YHfAu4 [P4/mmm] was studied in r2SCAN, where its computed band gap equals 0.00 eV.
Zn15Cu4Ni [#123] was studied in r2SCAN, where its computed band gap equals 0.00 eV.
Within HSE06, Ti2RbBr8 [#2] is found to have a computed band gap of 0.45 eV.
Within HSE06, CaTlF5 [#15] is found to have a computed band gap of 5.32 eV.
Within HSE06, InAgCaF6 [#102] is found to have a computed band gap of 4.01 eV.
Within r2SCAN+rVV10, chromium ditelluride [#64] is found to have a computed band gap of 0.00 eV.
Within HSE06, RaSrPdF6 [Aea2] is found to have a computed band gap of 4.03 eV.
PtMn3O8 [#166] was studied in HSE06, where its computed band gap equals 2.61 eV.
TcTlNaCl6 [#163] was studied in HSE06, where its computed band gap equals 2.53 eV.
SnAgH2F8 [#2] was studied in HSE06, where its computed band gap equals 3.18 eV.
KGdF4 [Pnma] was studied in HSE06, where its computed band gap equals 9.42 eV.
Within r2SCAN, Cd2OSe [#62] is found to have a computed band gap of 0.00 eV.